According to PET-MAD-S 1.6 (machine-learned potential), K2ThAu2Te4 (space group C2/m) (remark: doubtful: the cell is unstable against strain in DFT) has a bulk modulus B<sub>0</sub> of 18 GPa.
At the SevenNet-0 (machine-learned potential) level, TiPdPtAu (space group #119) shows a bulk modulus B<sub>0</sub> of 191 GPa.
According to rVV10, NiCuS<sub>2</sub> (space group #115) has a bulk modulus B<sub>0</sub> of 36 GPa.
At the PBEsol level, W<sub>8</sub>AlB<sub>3</sub> (space group #89) shows a bulk modulus B<sub>0</sub> of 316 GPa.
At the PBEsol level, InGa<sub>2</sub>NPAs (space group #1) shows a bulk modulus B<sub>0</sub> of 88 GPa.
At the MACE-MPA-0 (machine-learned potential) level, Mo<sub>3</sub>Rh<sub>2</sub>Pt (space group #187) shows a bulk modulus B<sub>0</sub> of 265 GPa.
According to PET-OMat-S (machine-learned potential), SrIr3B2 (space group P6/mmm) has a bulk modulus B<sub>0</sub> of 214 GPa.
At the PET-OMAD-S (machine-learned potential) level, Hf3VPt4 (space group I4mm) shows a bulk modulus B<sub>0</sub> of 167 GPa.
At the SevenNet-l3i5 (machine-learned potential) level, Ti<sub>2</sub>W<sub>2</sub>Co<sub>2</sub>CuPt (space group #69) (remark: doubtful: it relaxed to a cell whose proportions differ from the given one's by over 8%) shows a bulk modulus B<sub>0</sub> of 232 GPa.
According to PET-OMAD-S (machine-learned potential), TaPt2 (space group Immm) has a bulk modulus B<sub>0</sub> of 253 GPa.
According to PBEsol, Ca<sub>4</sub>PdPtAu<sub>2</sub>P<sub>4</sub> (space group #44) has a bulk modulus B<sub>0</sub> of 86 GPa.
According to PBEsol, Fe<sub>5</sub>Ru (space group #65) has a bulk modulus B<sub>0</sub> of 220 GPa.
According to LDA, ordered Cd<sub>0.5</sub>Hg<sub>0.25</sub>Zn<sub>0.25</sub>Te (space group #6) has a bulk modulus B<sub>0</sub> of 47 GPa.
According to rVV10, ordered Cd<sub>0.5</sub>Hg<sub>0.5</sub>Sb<sub>2</sub>S<sub>4</sub> (space group #12) has a bulk modulus B<sub>0</sub> of 33 GPa.
According to PBEsol, ordered MgSb<sub>0.5</sub>As<sub>1.5</sub> (space group #5) has a bulk modulus B<sub>0</sub> of 36 GPa.
According to HSE06, Pt<sub>9</sub>Al<sub>2</sub>Sn (space group #164) has a bulk modulus B<sub>0</sub> of 242 GPa.
According to PET-OMAD-S (machine-learned potential), CsScO2 (space group P4/nmm) has a bulk modulus B<sub>0</sub> of 38 GPa.
At the SevenNet-0 (machine-learned potential) level, CoPt<sub>2</sub>NiSi<sub>2</sub> (space group #160) (remark: doubtful: it relaxed to a cell whose proportions differ from the given one's by over 8%) shows a bulk modulus B<sub>0</sub> of 170 GPa.
According to PBEsol, Ti2MoAu (space group P4/mmm) has a bulk modulus B<sub>0</sub> of 175 GPa.
At the PET-OMat-S (machine-learned potential) level, Ca<sub>2</sub>AgPt<sub>3</sub> (space group #166) shows a bulk modulus B<sub>0</sub> of 107 GPa.
At the r²SCAN level, MgTaNi<sub>2</sub> (space group #225) shows a bulk modulus B<sub>0</sub> of 170 GPa.
At the LDA level, Cs4ZnAsP (space group R3m) shows a bulk modulus B<sub>0</sub> of 17 GPa.
According to rVV10, GeBi<sub>2</sub>S<sub>2</sub>Te<sub>2</sub> (space group #160) has a bulk modulus B<sub>0</sub> of 36 GPa.
According to PBEsol, CsTaOBrCl3 (space group P1) has a bulk modulus B<sub>0</sub> of 10 GPa.